Relaxed structures from a DFT study of SiCl4 adsorbed on Si-terminated tetragonal WSi2(112) precovered with 14.5 F per nm²

They can include metastable forms and reference structures, such as a clean host or a free molecule. Learned potentials proposed many of the starting structures, and made any amorphous part.

A slab (Cl4F18Si61W24), relaxed in rev-vdW-DF2 with the first 48 atoms held:
107
Lattice="12.8777 0 0 -3.2607 9.6582 0 0 0 27.5" pbc="T T F"
Si 3.079 3.092 6
Si 9.518 3.092 6
Si -0.154 6.311 6
Si 6.285 6.311 6
Si 3.051 9.531 6
Si 9.49 9.531 6
Si 5.51 2.3 6.67
Si 11.949 2.3 6.67
Si 2.276 5.519 6.67
Si 8.715 5.519 6.67
Si -0.957 8.739 6.67
Si 5.482 8.739 6.67
W 1.479 1.485 7.322
W 7.918 1.485 7.322
W 4.685 4.705 7.322
W 11.124 4.705 7.322
W 1.451 7.924 7.322
W 7.89 7.924 7.322
Si 3.887 0.671 7.973
Si 10.326 0.671 7.973
Si 0.654 3.89 7.973
Si 7.093 3.89 7.973
Si 3.86 7.109 7.973
Si 10.299 7.109 7.973
Si 3.085 3.098 8.643
Si 9.524 3.098 8.643
Si -0.148 6.317 8.643
Si 6.29 6.317 8.643
Si 3.057 9.537 8.643
Si 9.496 9.537 8.643
W 5.493 2.283 9.294
W 11.932 2.283 9.294
W 2.26 5.503 9.294
W 8.699 5.503 9.294
W -0.973 8.722 9.294
W 5.465 8.722 9.294
Si 1.462 1.468 9.946
Si 7.901 1.468 9.946
Si 4.668 4.688 9.946
Si 11.107 4.688 9.946
Si 1.435 7.907 9.946
Si 7.874 7.907 9.946
Si 3.893 0.676 10.616
Si 10.332 0.676 10.616
Si 0.66 3.896 10.616
Si 7.099 3.896 10.616
Si 3.866 7.115 10.616
Si 10.304 7.115 10.616
W 3.057 3.082 11.196
W -0.177 6.303 11.196
W 6.271 6.302 11.244
W 3.032 9.511 11.234
W 9.479 9.515 11.24
W 9.528 3.096 11.3
Si 2.271 5.518 11.948
Si 5.461 8.71 11.885
Si 5.476 2.293 11.979
Si 8.692 5.477 12.045
Si -1.031 8.743 12.045
Si 11.966 2.243 12.053
Si 1.511 1.52 12.539
Si 11.171 4.744 12.532
Si 7.867 7.887 12.531
Si 7.818 1.418 12.68
Si 1.391 7.893 12.698
Si 4.603 4.65 12.776
W 3.865 7.153 13.135
W 3.939 0.711 13.207
W 10.325 0.666 13.195
W 7.117 3.912 13.236
W 0.744 3.952 13.194
W 10.323 7.173 13.277
Si -0.193 6.218 13.738
Si 3.104 3.023 13.751
Si 6.118 6.264 13.785
Si 3.015 9.466 13.775
Si 9.319 2.887 13.868
Si 8.751 8.838 14.509
Si 5.338 9.031 14.525
F 10.321 3.738 14.911
F -0.214 2.997 15.037
F 2.807 6.466 15.045
F -0.632 9.638 15.046
Si 11.576 1.713 15.067
F 5.966 2.954 15.206
F 9.264 6.001 15.245
Si 2.053 4.974 15.269
Si -1.28 8.125 15.338
F 0.069 0.641 15.354
Si 5.028 1.585 15.4
Si 7.955 4.993 15.437
F 8.177 8.354 15.934
F 0.086 7.498 15.96
F 3.28 4.346 16.111
F 5.256 8.83 16.113
F 6.053 0.682 16.277
F 6.914 5.916 16.266
F 3.96 1.911 16.54
F 1.002 5.167 16.451
F 11.034 1.767 16.556
F 8.377 3.973 16.596
F -2.106 8.298 16.691
Cl 0.979 2.42 18.273
Cl 11.29 4.585 18.262
Si -0.025 3.844 19.342
Cl 1.256 5.351 19.817
Cl -0.743 2.993 21.044

A slab (Cl4F18Si61W24), relaxed in rev-vdW-DF2 with the first 48 atoms held:
107
Lattice="12.8777 0 0 -3.2607 9.6582 0 0 0 27.5" pbc="T T F"
Si 3.079 3.092 6
Si 9.518 3.092 6
Si -0.154 6.311 6
Si 6.285 6.311 6
Si 3.051 9.531 6
Si 9.49 9.531 6
Si 5.51 2.3 6.67
Si 11.949 2.3 6.67
Si 2.276 5.519 6.67
Si 8.715 5.519 6.67
Si -0.957 8.739 6.67
Si 5.482 8.739 6.67
W 1.479 1.485 7.322
W 7.918 1.485 7.322
W 4.685 4.705 7.322
W 11.124 4.705 7.322
W 1.451 7.924 7.322
W 7.89 7.924 7.322
Si 3.887 0.671 7.973
Si 10.326 0.671 7.973
Si 0.654 3.89 7.973
Si 7.093 3.89 7.973
Si 3.86 7.109 7.973
Si 10.299 7.109 7.973
Si 3.085 3.098 8.643
Si 9.524 3.098 8.643
Si -0.148 6.317 8.643
Si 6.29 6.317 8.643
Si 3.057 9.537 8.643
Si 9.496 9.537 8.643
W 5.493 2.283 9.294
W 11.932 2.283 9.294
W 2.26 5.503 9.294
W 8.699 5.503 9.294
W -0.973 8.722 9.294
W 5.465 8.722 9.294
Si 1.462 1.468 9.946
Si 7.901 1.468 9.946
Si 4.668 4.688 9.946
Si 11.107 4.688 9.946
Si 1.435 7.907 9.946
Si 7.874 7.907 9.946
Si 3.893 0.676 10.616
Si 10.332 0.676 10.616
Si 0.66 3.896 10.616
Si 7.099 3.896 10.616
Si 3.866 7.115 10.616
Si 10.304 7.115 10.616
W 3.055 3.077 11.197
W 6.261 6.298 11.237
W 3.038 9.517 11.226
W 9.521 3.082 11.3
W -0.167 6.319 11.286
W 9.481 9.51 11.251
Si 5.458 8.712 11.879
Si 5.477 2.299 11.973
Si 2.275 5.502 11.97
Si 8.655 5.468 12.016
Si 11.97 2.217 12.059
Si -1.035 8.748 12.064
Si 1.517 1.517 12.544
Si 11.095 4.668 12.465
Si 7.84 7.872 12.538
Si 1.464 7.963 12.544
Si 7.814 1.413 12.684
Si 4.613 4.659 12.782
W 3.865 7.15 13.131
W 3.95 0.721 13.204
W 10.32 0.655 13.205
W 0.74 3.948 13.223
W 7.113 3.905 13.237
W 10.285 7.151 13.258
Si 3.121 3.036 13.753
Si -0.439 6.009 13.811
Si 6.144 6.29 13.788
Si 3.012 9.455 13.777
Si 9.31 2.873 13.882
Si 8.726 8.815 14.515
Si 5.345 8.993 14.526
F 10.315 3.7 14.941
F 2.804 6.428 15.021
F 2.641 0.027 15.073
Si 11.573 1.683 15.085
F -0.203 2.952 15.069
Si -1.275 8.162 15.112
F 5.972 2.968 15.208
F 9.254 5.987 15.231
F 0.262 7.439 15.239
Si 2.003 4.965 15.288
F 0.07 0.593 15.382
Si 5.043 1.593 15.393
Si 7.939 4.987 15.437
F 8.232 8.314 15.964
F 5.259 8.799 16.116
F 3.175 4.301 16.171
F 6.079 0.692 16.263
F 6.905 5.908 16.28
F 3.986 1.907 16.547
F 0.963 5.303 16.458
F 11.034 1.726 16.576
F 8.365 3.97 16.598
F -1.762 8.044 16.619
Cl 11.251 4.577 18.236
Cl 0.986 2.474 18.256
Si -0.069 3.855 19.332
Cl 1.171 5.383 19.849
Cl -0.794 2.962 21.009

A slab (Cl4F18Si61W24), relaxed in rev-vdW-DF2 with the first 48 atoms held:
107
Lattice="12.8777 0 0 -3.2607 9.6582 0 0 0 27.5" pbc="T T F"
Si 3.079 3.092 6
Si 9.518 3.092 6
Si -0.154 6.311 6
Si 6.285 6.311 6
Si 3.051 9.531 6
Si 9.49 9.531 6
Si 5.51 2.3 6.67
Si 11.949 2.3 6.67
Si 2.276 5.519 6.67
Si 8.715 5.519 6.67
Si -0.957 8.739 6.67
Si 5.482 8.739 6.67
W 1.479 1.485 7.322
W 7.918 1.485 7.322
W 4.685 4.705 7.322
W 11.124 4.705 7.322
W 1.451 7.924 7.322
W 7.89 7.924 7.322
Si 3.887 0.671 7.973
Si 10.326 0.671 7.973
Si 0.654 3.89 7.973
Si 7.093 3.89 7.973
Si 3.86 7.109 7.973
Si 10.299 7.109 7.973
Si 3.085 3.098 8.643
Si 9.524 3.098 8.643
Si -0.148 6.317 8.643
Si 6.29 6.317 8.643
Si 3.057 9.537 8.643
Si 9.496 9.537 8.643
W 5.493 2.283 9.294
W 11.932 2.283 9.294
W 2.26 5.503 9.294
W 8.699 5.503 9.294
W -0.973 8.722 9.294
W 5.465 8.722 9.294
Si 1.462 1.468 9.946
Si 7.901 1.468 9.946
Si 4.668 4.688 9.946
Si 11.107 4.688 9.946
Si 1.435 7.907 9.946
Si 7.874 7.907 9.946
Si 3.893 0.676 10.616
Si 10.332 0.676 10.616
Si 0.66 3.896 10.616
Si 7.099 3.896 10.616
Si 3.866 7.115 10.616
Si 10.304 7.115 10.616
W 9.499 3.073 11.221
W -0.187 6.287 11.211
W 6.282 6.303 11.241
W 3.035 9.53 11.25
W 9.477 9.511 11.232
W 3.077 3.096 11.292
Si 5.5 2.279 12.027
Si 11.934 2.255 12.006
Si 2.255 5.536 11.963
Si 8.701 5.498 12.013
Si -1.01 8.715 12.042
Si 5.449 8.706 11.998
Si 1.436 1.435 12.504
Si 4.715 4.7 12.512
Si 7.861 7.921 12.518
Si 7.896 1.511 12.668
Si 11.082 4.695 12.717
Si 1.402 7.898 12.747
W 3.86 7.122 13.128
W 3.939 0.713 13.229
W 10.341 0.7 13.193
W 0.701 3.942 13.178
W 7.15 3.943 13.228
W 10.303 7.184 13.276
Si -0.157 6.306 13.725
Si 2.835 2.814 13.825
Si 9.542 3.113 13.774
Si 3.121 9.463 13.806
Si 6.005 6.138 13.876
Si 8.773 8.894 14.471
Si 8.617 0.14 14.977
F -0.363 3.159 15.034
Si 1.986 5.044 15.015
Si 11.549 1.778 15.056
F 3.494 4.121 15.12
F 9.437 6.021 15.14
F 2.853 6.462 15.101
F -0.361 9.383 15.13
F 0.096 0.79 15.31
F 6.017 2.834 15.271
Si 4.994 1.54 15.442
Si 8.188 4.916 15.396
Si -1.32 8.038 15.411
F 8.236 8.408 15.91
F 5.404 8.498 15.926
F 8.312 1.3 16.052
F -0.258 7.072 16.188
F 7.21 5.788 16.335
F 5.765 0.496 16.398
F 3.903 2.046 16.51
F 8.88 3.969 16.487
F 1.477 4.864 16.503
F 11.044 1.874 16.558
F -2.14 8.51 16.695
Cl 4.625 4.787 18.15
Cl 2.957 7.651 18.294
Cl 6.197 7.579 19.07
Si 4.445 6.557 19.155
Cl 3.964 6.168 21.092

A slab (Cl4F18Si61W24), relaxed in rev-vdW-DF2 with the first 48 atoms held:
107
Lattice="12.8777 0 0 -3.2607 9.6582 0 0 0 27.5" pbc="T T F"
Si 3.079 3.092 6
Si 9.518 3.092 6
Si -0.154 6.311 6
Si 6.285 6.311 6
Si 3.051 9.531 6
Si 9.49 9.531 6
Si 5.51 2.3 6.67
Si 11.949 2.3 6.67
Si 2.276 5.519 6.67
Si 8.715 5.519 6.67
Si -0.957 8.739 6.67
Si 5.482 8.739 6.67
W 1.479 1.485 7.322
W 7.918 1.485 7.322
W 4.685 4.705 7.322
W 11.124 4.705 7.322
W 1.451 7.924 7.322
W 7.89 7.924 7.322
Si 3.887 0.671 7.973
Si 10.326 0.671 7.973
Si 0.654 3.89 7.973
Si 7.093 3.89 7.973
Si 3.86 7.109 7.973
Si 10.299 7.109 7.973
Si 3.085 3.098 8.643
Si 9.524 3.098 8.643
Si -0.148 6.317 8.643
Si 6.29 6.317 8.643
Si 3.057 9.537 8.643
Si 9.496 9.537 8.643
W 5.493 2.283 9.294
W 11.932 2.283 9.294
W 2.26 5.503 9.294
W 8.699 5.503 9.294
W -0.973 8.722 9.294
W 5.465 8.722 9.294
Si 1.462 1.468 9.946
Si 7.901 1.468 9.946
Si 4.668 4.688 9.946
Si 11.107 4.688 9.946
Si 1.435 7.907 9.946
Si 7.874 7.907 9.946
Si 3.893 0.676 10.616
Si 10.332 0.676 10.616
Si 0.66 3.896 10.616
Si 7.099 3.896 10.616
Si 3.866 7.115 10.616
Si 10.304 7.115 10.616
W 9.499 3.073 11.221
W -0.187 6.287 11.211
W 6.282 6.303 11.241
W 3.035 9.53 11.25
W 9.477 9.511 11.232
W 3.077 3.096 11.292
Si 5.5 2.28 12.027
Si 11.934 2.255 12.006
Si 2.254 5.537 11.963
Si 8.701 5.498 12.013
Si -1.01 8.715 12.042
Si 5.449 8.706 11.998
Si 1.436 1.436 12.503
Si 4.715 4.7 12.512
Si 7.861 7.921 12.518
Si 7.896 1.511 12.669
Si 11.082 4.695 12.717
Si 1.402 7.899 12.747
W 3.859 7.122 13.128
W 3.938 0.713 13.229
W 10.341 0.7 13.193
W 0.701 3.942 13.178
W 7.15 3.943 13.229
W 10.303 7.184 13.277
Si -0.157 6.306 13.725
Si 2.834 2.814 13.824
Si 9.542 3.113 13.775
Si 3.122 9.464 13.806
Si 6.005 6.138 13.876
Si 8.772 8.894 14.471
Si 8.618 0.141 14.977
F -0.363 3.159 15.034
Si 1.987 5.044 15.014
Si 11.549 1.778 15.057
F 3.494 4.123 15.12
F 9.439 6.021 15.14
F 2.852 6.463 15.101
F -0.366 9.388 15.129
F 0.096 0.79 15.312
F 6.018 2.836 15.269
Si 4.995 1.541 15.442
Si 8.188 4.917 15.396
Si -1.319 8.039 15.41
F 8.235 8.408 15.91
F 5.401 8.497 15.924
F 8.313 1.301 16.053
F -0.252 7.078 16.185
F 7.212 5.79 16.334
F 5.766 0.498 16.398
F 3.904 2.049 16.509
F 8.879 3.97 16.488
F 1.477 4.864 16.502
F 11.043 1.875 16.558
F -2.14 8.505 16.696
Cl 4.633 4.798 18.142
Cl 2.942 7.648 18.302
Cl 6.189 7.604 19.049
Si 4.447 6.567 19.148
Cl 3.989 6.174 21.091

A slab (Cl4F18Si61W24), relaxed in rev-vdW-DF2 with the first 48 atoms held:
107
Lattice="12.8777 0 0 -3.2607 9.6582 0 0 0 27.5" pbc="T T F"
Si 3.079 3.092 6
Si 9.518 3.092 6
Si -0.154 6.311 6
Si 6.285 6.311 6
Si 3.051 9.531 6
Si 9.49 9.531 6
Si 5.51 2.3 6.67
Si 11.949 2.3 6.67
Si 2.276 5.519 6.67
Si 8.715 5.519 6.67
Si -0.957 8.739 6.67
Si 5.482 8.739 6.67
W 1.479 1.485 7.322
W 7.918 1.485 7.322
W 4.685 4.705 7.322
W 11.124 4.705 7.322
W 1.451 7.924 7.322
W 7.89 7.924 7.322
Si 3.887 0.671 7.973
Si 10.326 0.671 7.973
Si 0.654 3.89 7.973
Si 7.093 3.89 7.973
Si 3.86 7.109 7.973
Si 10.299 7.109 7.973
Si 3.085 3.098 8.643
Si 9.524 3.098 8.643
Si -0.148 6.317 8.643
Si 6.29 6.317 8.643
Si 3.057 9.537 8.643
Si 9.496 9.537 8.643
W 5.493 2.283 9.294
W 11.932 2.283 9.294
W 2.26 5.503 9.294
W 8.699 5.503 9.294
W -0.973 8.722 9.294
W 5.465 8.722 9.294
Si 1.462 1.468 9.946
Si 7.901 1.468 9.946
Si 4.668 4.688 9.946
Si 11.107 4.688 9.946
Si 1.435 7.907 9.946
Si 7.874 7.907 9.946
Si 3.893 0.676 10.616
Si 10.332 0.676 10.616
Si 0.66 3.896 10.616
Si 7.099 3.896 10.616
Si 3.866 7.115 10.616
Si 10.304 7.115 10.616
W 9.498 3.073 11.221
W -0.186 6.287 11.21
W 6.282 6.303 11.241
W 3.035 9.53 11.25
W 9.477 9.511 11.232
W 3.077 3.096 11.293
Si 5.5 2.28 12.027
Si 11.933 2.254 12.005
Si 2.255 5.537 11.963
Si 8.701 5.498 12.013
Si -1.009 8.715 12.042
Si 5.449 8.706 11.998
Si 1.436 1.435 12.504
Si 4.716 4.701 12.513
Si 7.86 7.921 12.517
Si 7.895 1.511 12.67
Si 11.082 4.695 12.717
Si 1.403 7.899 12.746
W 3.86 7.123 13.128
W 3.939 0.713 13.231
W 10.34 0.7 13.194
W 0.7 3.942 13.176
W 7.151 3.944 13.229
W 10.303 7.185 13.275
Si -0.157 6.308 13.725
Si 2.833 2.813 13.825
Si 9.543 3.112 13.773
Si 3.122 9.464 13.808
Si 6.008 6.141 13.877
Si 8.772 8.894 14.47
Si 8.618 0.141 14.984
F -0.364 3.16 15.032
Si 1.985 5.047 15.006
Si 11.55 1.778 15.056
F 3.492 4.123 15.117
F 9.436 6.026 15.139
F 2.853 6.465 15.101
F -0.347 9.368 15.133
F 0.098 0.792 15.306
F 6.013 2.843 15.27
Si 4.991 1.548 15.445
Si 8.196 4.911 15.396
Si -1.325 8.036 15.413
F 8.236 8.406 15.908
F 5.397 8.508 15.947
F 8.311 1.313 16.047
F -0.288 7.047 16.192
F 7.216 5.766 16.348
F 5.769 0.508 16.4
F 3.9 2.053 16.513
F 8.904 3.966 16.48
F 1.473 4.862 16.494
F 11.047 1.874 16.558
F -2.138 8.525 16.695
Cl 4.611 5.175 18.066
Cl 2.478 7.704 18.326
Si 3.306 6.128 19.313
Cl 1.851 4.832 19.894
Cl 4.314 6.801 20.944

A slab (F18Si60W24), relaxed in rev-vdW-DF2 with the first 48 atoms held:
102
Lattice="12.8777 0 0 -3.2607 9.6582 0 0 0 27.5" pbc="T T F"
Si 3.079 3.092 6
Si 9.518 3.092 6
Si -0.154 6.311 6
Si 6.285 6.311 6
Si 3.051 9.531 6
Si 9.49 9.531 6
Si 5.51 2.3 6.67
Si 11.949 2.3 6.67
Si 2.276 5.519 6.67
Si 8.715 5.519 6.67
Si -0.957 8.739 6.67
Si 5.482 8.739 6.67
W 1.479 1.485 7.322
W 7.918 1.485 7.322
W 4.685 4.705 7.322
W 11.124 4.705 7.322
W 1.451 7.924 7.322
W 7.89 7.924 7.322
Si 3.887 0.671 7.973
Si 10.326 0.671 7.973
Si 0.654 3.89 7.973
Si 7.093 3.89 7.973
Si 3.86 7.109 7.973
Si 10.299 7.109 7.973
Si 3.085 3.098 8.643
Si 9.524 3.098 8.643
Si -0.148 6.317 8.643
Si 6.29 6.317 8.643
Si 3.057 9.537 8.643
Si 9.496 9.537 8.643
W 5.493 2.283 9.294
W 11.932 2.283 9.294
W 2.26 5.503 9.294
W 8.699 5.503 9.294
W -0.973 8.722 9.294
W 5.465 8.722 9.294
Si 1.462 1.468 9.946
Si 7.901 1.468 9.946
Si 4.668 4.688 9.946
Si 11.107 4.688 9.946
Si 1.435 7.907 9.946
Si 7.874 7.907 9.946
Si 3.893 0.676 10.616
Si 10.332 0.676 10.616
Si 0.66 3.896 10.616
Si 7.099 3.896 10.616
Si 3.866 7.115 10.616
Si 10.304 7.115 10.616
W 9.499 3.073 11.221
W -0.186 6.287 11.211
W 6.281 6.303 11.24
W 3.034 9.53 11.249
W 9.477 9.512 11.232
W 3.077 3.097 11.293
Si 5.499 2.279 12.027
Si 11.934 2.256 12.006
Si 2.255 5.537 11.964
Si 8.701 5.498 12.013
Si -1.01 8.715 12.042
Si 5.449 8.706 11.997
Si 1.436 1.435 12.503
Si 4.716 4.7 12.515
Si 7.86 7.922 12.517
Si 7.897 1.511 12.666
Si 11.082 4.695 12.719
Si 1.402 7.899 12.746
W 3.861 7.124 13.128
W 3.939 0.712 13.231
W 10.34 0.701 13.193
W 0.704 3.944 13.181
W 7.15 3.942 13.228
W 10.301 7.184 13.276
Si -0.158 6.306 13.726
Si 2.834 2.81 13.826
Si 9.541 3.115 13.774
Si 3.123 9.464 13.804
Si 6.01 6.142 13.873
Si 8.772 8.896 14.471
Si 8.617 0.143 14.979
F -0.361 3.157 15.035
Si 1.997 5.044 15.017
Si 11.547 1.78 15.056
F 3.5 4.136 15.137
F 9.41 6.032 15.143
F 2.851 6.472 15.104
F -0.362 9.378 15.13
F 0.093 0.786 15.308
F 6.026 2.822 15.269
Si 4.999 1.531 15.449
Si 8.18 4.908 15.404
Si -1.325 8.036 15.41
F 8.23 8.403 15.905
F 5.397 8.51 15.94
F 8.31 1.312 16.043
F -0.269 7.063 16.185
F 5.763 0.477 16.399
F 7.183 5.736 16.362
F 3.915 2.051 16.516
F 8.905 3.967 16.479
F 1.487 4.875 16.508
F 11.043 1.875 16.557
F -2.143 8.511 16.694
